OH adsorbate on a clean CoSi2(111) substrate ending in a Si/Co/Si trilayer, coverage 0.91 per nm², intact by r²SCAN+rVV10 => E_def(surface) 0.18 eV, ΔE_def of the adsorbate 0.00 eV, interaction energy of the strained adsorbate and surface in the distortion/interaction analysis -4.10 eV, E_ads,nl (nonlocal dispersion part of the adsorption energy) -0.11 eV, ΔZPE_ads 0.15 eV, highest harmonic wavenumber of the adsorbate 3723 1/cm
AlMe2Cl-adsorbed Si(110) slab with one H atom on each top Si atom, coverage 0.80 per nm², intact by r²SCAN+rVV10 => E_def(surface) 0.03 eV, ΔE_def of the adsorbate 0.10 eV, interaction energy of the strained adsorbate and surface in the distortion/interaction analysis -0.63 eV, E_ads,nl (nonlocal dispersion part of the adsorption energy) -0.26 eV
NH3 adsorption complex on clean W(110), coverage 0.88 per nm², intact by r²SCAN+rVV10 => E_def(surface) 0.12 eV, ΔE_def of the adsorbate 0.01 eV, interaction energy of the strained adsorbate and surface in the distortion/interaction analysis -1.47 eV, E_ads,nl (nonlocal dispersion part of the adsorption energy) -0.18 eV, ΔZPE_ads 0.11 eV, highest harmonic wavenumber of the adsorbate 3540 1/cm
SiCl4 adsorbed at the bare TiN(111) surface terminated by Ti atoms, coverage 1.08 per nm², intact by r²SCAN+rVV10 (remark: the slab's magnetism is unchecked; the slab's magnetism is probably much exaggerated; at best metastable, as a reacted form is lower in r2SCAN+rVV10) => E_def(surface) 0.05 eV, ΔE_def of the adsorbate 0.08 eV, interaction energy of the strained adsorbate and surface in the distortion/interaction analysis -0.97 eV, E_ads,nl (nonlocal dispersion part of the adsorption energy) -0.48 eV, ΔZPE_ads -0.01 eV, highest harmonic wavenumber of the adsorbate 563 1/cm
aniline adsorbed on fluorinated anatase TiO2(101), with 5.2 terminal F and 5.2 bridging F per nm², coverage 0.86 per nm², intact by r²SCAN+rVV10 (remark: the gap nearly closes, so it's sensitive to the cell and method) => E_def(surface) 0.32 eV, ΔE_def of the adsorbate 0.10 eV, interaction energy of the strained adsorbate and surface in the distortion/interaction analysis -1.39 eV, E_ads,nl (nonlocal dispersion part of the adsorption energy) -0.32 eV
BCl3 adsorption complex on clean Cu(100), coverage 0.99 per nm², intact by r²SCAN+rVV10 => E_def(surface) 0.08 eV, ΔE_def of the adsorbate 1.75 eV, interaction energy of the strained adsorbate and surface in the distortion/interaction analysis -2.87 eV, E_ads,nl (nonlocal dispersion part of the adsorption energy) -0.47 eV, ΔZPE_ads -0.02 eV, highest harmonic wavenumber of the adsorbate 669 1/cm
clean beta-phase Ga2O3(010) substrate after CO adsorption, coverage 0.73 per nm², intact by r²SCAN+rVV10 (remark: the surface is metastable, as it has a lower form; a bond of the surface opens) => E_def(surface) 3.55 eV, ΔE_def of the adsorbate 0.90 eV, interaction energy of the strained adsorbate and surface in the distortion/interaction analysis -5.95 eV, E_ads,nl (nonlocal dispersion part of the adsorption energy) -0.11 eV, ΔZPE_ads 0.12 eV, highest harmonic wavenumber of the adsorbate 1415 1/cm
SiMe2Cl2 adsorbed on α-cristobalite SiO2(101) with 4.9 single silanols per nm², coverage 0.61 per nm², intact by r²SCAN+rVV10 => E_def(surface) 0.15 eV, ΔE_def of the adsorbate 0.03 eV, interaction energy of the strained adsorbate and surface in the distortion/interaction analysis -0.71 eV, E_ads,nl (nonlocal dispersion part of the adsorption energy) -0.28 eV
trisilylamine adsorbed on amorphous Al2O3 with 7.2 F per nm², coverage 0.90 per nm², intact by r²SCAN+rVV10 (remark: one small patch, and a learned potential made the glass; the surface is metastable, as it has a lower form) => E_def(surface) 0.67 eV, ΔE_def of the adsorbate 0.55 eV, interaction energy of the strained adsorbate and surface in the distortion/interaction analysis -2.45 eV, E_ads,nl (nonlocal dispersion part of the adsorption energy) -0.43 eV
N2O adsorption complex on clean Ir(111), coverage 0.98 per nm², intact by r²SCAN+rVV10 (remark: at best metastable, as a reacted form is lower in r2SCAN+rVV10) => E_def(surface) 0.14 eV, ΔE_def of the adsorbate 2.61 eV, interaction energy of the strained adsorbate and surface in the distortion/interaction analysis -3.35 eV, E_ads,nl (nonlocal dispersion part of the adsorption energy) -0.27 eV, ΔZPE_ads -0.02 eV, highest harmonic wavenumber of the adsorbate 1589 1/cm
Si(CH3)3Cl/In0.5Ga0.5As(110) (clean surface), coverage 0.69 per nm², intact by r²SCAN+rVV10 (remark: the alloy is an ordered stand-in) => E_def(surface) 0.03 eV, ΔE_def of the adsorbate 0.05 eV, interaction energy of the strained adsorbate and surface in the distortion/interaction analysis -0.75 eV, E_ads,nl (nonlocal dispersion part of the adsorption energy) -0.33 eV
RuCp2 adsorbed on Ru(0001), with a full layer of H in fcc hollows, coverage 0.99 per nm², intact by r²SCAN+rVV10 => E_def(surface) 0.00 eV, ΔE_def of the adsorbate 0.00 eV, interaction energy of the strained adsorbate and surface in the distortion/interaction analysis -0.60 eV, E_ads,nl (nonlocal dispersion part of the adsorption energy) -0.50 eV
O3/graphene (freestanding), coverage 0.77 per nm², intact by r²SCAN+rVV10 => E_def(surface) 0.00 eV, ΔE_def of the adsorbate 0.03 eV, interaction energy of the strained adsorbate and surface in the distortion/interaction analysis -0.41 eV, E_ads,nl (nonlocal dispersion part of the adsorption energy) -0.12 eV, ΔZPE_ads 0.01 eV, highest harmonic wavenumber of the adsorbate 1126 1/cm
clean ZrN(100) with adsorbed AlCl3, coverage 0.73 per nm², intact by r²SCAN+rVV10 => E_def(surface) 0.37 eV, ΔE_def of the adsorbate 1.10 eV, interaction energy of the strained adsorbate and surface in the distortion/interaction analysis -5.12 eV, E_ads,nl (nonlocal dispersion part of the adsorption energy) -0.45 eV, ΔZPE_ads 0.03 eV, highest harmonic wavenumber of the adsorbate 692 1/cm
HCOOH on wurtzite-type ZnO(10-10) bearing 3.0 singly coordinated OH, 3.0 bridging OH and 3.0 molecular H2O per nm², coverage 0.75 per nm², intact by r²SCAN+rVV10 (remark: at best metastable, as a reacted form is lower in r2SCAN+rVV10) => E_def(surface) 0.51 eV, ΔE_def of the adsorbate 0.24 eV, interaction energy of the strained adsorbate and surface in the distortion/interaction analysis -1.59 eV, E_ads,nl (nonlocal dispersion part of the adsorption energy) -0.17 eV, ΔZPE_ads 0.02 eV, highest harmonic wavenumber of the adsorbate 3020 1/cm
HfF4 on amorphous Si2N2O with NH2, OH and NH surface densities of 1.7, 3.4 and 3.4 nm⁻², coverage 0.85 per nm², intact by r²SCAN+rVV10 (remark: one small patch, and a learned potential made the glass; the surface is metastable, as it has a lower form) => E_def(surface) 0.78 eV, ΔE_def of the adsorbate 0.62 eV, interaction energy of the strained adsorbate and surface in the distortion/interaction analysis -3.31 eV, E_ads,nl (nonlocal dispersion part of the adsorption energy) -0.27 eV, ΔZPE_ads 0.02 eV, highest harmonic wavenumber of the adsorbate 656 1/cm